Computed values

Al<sub>2</sub>As<sub>2</sub>Ga<sub>3</sub>InSb<sub>4</sub> in #1, P1 order with 36% unlike pairs by hybrid DFT (HSE06) => calculated electronic band gap 0.9 eV
Hf6CoGa2 in P-62m by rSCAN => N(E) within ~0.2 eV of E<sub>F</sub> 1.012 states/eV per atom
ordered Cd<sub>0.5</sub>Hg<sub>0.25</sub>Zn<sub>0.25</sub>S in #8 by WC => formation enthalpy -0.7 eV per atom
GeO<sub>3</sub>Si in #221 by hybrid DFT (HSE06) => E<sub>onset</sub> (α = 10 μm⁻¹) 3.779 eV, optical reflectivity at a wavelength of 589 nm 16.90 %, optical constant n at 589 nm 2.396, extinction coefficient at 589 nm 0.000, optical constant n at 193 nm 2.678, extinction coefficient at 193 nm 1.611
Co2AgNi5 in P2, -0.75% biaxial strain in the (001) plane by DFT-PBEsol => N(E) within ~0.2 eV of E<sub>F</sub> 1.257 states/eV per atom, spin polarization near E<sub>F</sub> -72.68 %, highest spin moment of any atom 1.706 μB, strain energy per atom 1.813 meV/atom, mean in-plane stress σ<sub>∥</sub> (positive = tensile) -3.282 GPa
MnO<sub>6</sub>PbW in #149, spins parallel by DFT-PBEsol => highest spin moment of any atom 2.692 μB
CInSSc in #10, +1% uniaxial strain along [001] by OFR2 => calculated electronic band gap 0.0 eV
Hg2Cd3S4Se in I-4m2 by DFT (r2SCAN) => average volume per atom 26 Å³ per atom
NiZn<sub>4</sub>Zr<sub>5</sub> in #123, +1.6% biaxial strain in the (001) plane by DFT (r2SCAN) => strain energy per atom 2.854 meV/atom, mean in-plane stress σ<sub>∥</sub> (positive = tensile) 1.778 GPa
ordered Al<sub>2</sub>SiSe<sub>0.5</sub>S<sub>0.5</sub> in #39 by r2SCAN+D3(BJ) (remark: doubtful: it includes the strain energy of another functional's geometry) => formation enthalpy -0.4 eV per atom
rock-salt MgTe by DFT (r2SCAN) => E<sub>onset</sub> (α = 10 μm⁻¹) 3.008 eV, optical reflectivity at a wavelength of 589 nm 26.12 %, optical constant n at 589 nm 3.091, extinction coefficient at 589 nm 0.000, optical constant n at 193 nm 1.704, extinction coefficient at 193 nm 2.777
LiAgAl2Sn2Se8 in Imm2, +1.5% uniaxial strain along [001] by r2SCAN+rVV10 => average volume per atom 23 Å³ per atom